{"compound": "amorphous Si28B24N54C8H10 cell representing SiBCN with 8 at.% H", "system": "one Ar atom", "method": "PBE0-D3(BJ) on r2SCAN+rVV10 geometries", "remark": "not checked against measurements; the glass is a bond-switching model; in some cells counted from a lower form of the glass", "barrier to diffusion (highest point of the easiest path through the glass, relative to the lowest site, median over 5 cells) [eV]": 1.69}
{"compound": "a-Al2SiO5", "system": "one N2 molecule", "method": "r2SCAN+rVV10", "remark": "not checked against measurements; a learned potential made the glass; in some cells a lower path may be missing, or counted from a lower form of the glass, or the top is approximate, as no saddle converged", "barrier to diffusion (highest point of the easiest path through the glass, relative to the lowest site, median over 5 cells) [eV]": 2.61, "barrier to diffusion with zero-point energy (highest point of the easiest path through the glass, relative to the lowest site, median over 5 cells) [eV]": 2.63}
{"compound": "sp²-bonded amorphous BN", "system": "one NH3 molecule", "method": "PBE0-D3(BJ) on r2SCAN+rVV10 geometries", "remark": "not checked against measurements; the glass is a bond-switching model; for the intact gas, which may also react with the glass; in some cells a lower path may be missing, or the barrier is only a lower bound for its path, or one of the path's saddles is unconfirmed, so the barrier may be too low, or counted from a lower form of the glass", "barrier to diffusion (highest point of the easiest path through the glass, relative to the lowest site, median over 5 cells) [eV]": 4.24}
{"compound": "organosilicate glass (SiCOH) with one methyl group to three Si (modelled as Si30C10O55H30)", "system": "one NO molecule, at one cell's bottleneck, centred 1.45 Å from the nearest atom of the undisturbed glass, closest contact N to H 2.37 Å", "method": "PBE0-D3(BJ) on r2SCAN+rVV10 geometries", "remark": "not checked against measurements; the glass is a bond-switching model; the search can miss sites where the gas takes an electron or reacts; a lower site may be missing", "barrier to diffusion (highest point of the easiest path through the glass, relative to the lowest site) [eV]": 0.64}